Crystal & Symmetry & Functional & Result \\
\hline
In$_{3}$PO$_{4}$ & No. 173 & r²SCAN & upper bound on the polarization switching barrier 61.4 meV per atom; polar well depth ΔE per atom (upper bound) 48.6 meV per atom; energy of the nonpolar reference structure relative to the polar phase 48.6 meV per atom \\
AgAlS2 & P3m1 & r²SCAN & upper bound on the polarization switching barrier 52.9 meV per atom \\